First-principles data

BeCu$_2$PbTe$_4$ in I$\bar{4}$, tetragonal by PBEsol (remark: without LO-TO splitting) -> maximum zone-center phonon frequency (no LO-TO splitting) 426 cm^-1
Zn2Si in Fm-3m, +2% biaxial strain in the (001) plane, other dimensions held by r²SCAN (remark: without LO-TO splitting) -> maximum zone-center phonon frequency (no LO-TO splitting) 220 cm^-1